Simulation summary

With the study of adsorption in BEEF-vdW (on RPBE's structures), we obtain for the (010) surface plane of BaGaN3TaY in Cmcm a spread of the adsorption energy of H over BEEF-vdW's ensemble of 0.15 eV, a spread of the adsorption energy of O over BEEF-vdW's ensemble of 0.15 eV and a spread of the adsorption energy of H less that of O over BEEF-vdW's ensemble of 0.22 eV.
Calculations on the (111) surface plane of PtSi2 in Fm-3m (slab: large) with the study of adsorption in BEEF-vdW (on RPBE's structures) yield a spread of the adsorption energy of H over BEEF-vdW's ensemble of 0.14 eV, a spread of the adsorption energy of CO over BEEF-vdW's ensemble of 0.13 eV and a spread of the adsorption energy of H less that of CO over BEEF-vdW's ensemble of 0.08 eV.
Calculations on the (0001) surface of Pt8Te in P-3m1 (slab: large) with the study of adsorption in BEEF-vdW (on RPBE's structures) yield a spread of the adsorption energy of H over BEEF-vdW's ensemble of 0.09 eV, a spread of the adsorption energy of OOH over BEEF-vdW's ensemble of 0.44 eV and a spread of the adsorption energy of H less that of OOH over BEEF-vdW's ensemble of 0.37 eV.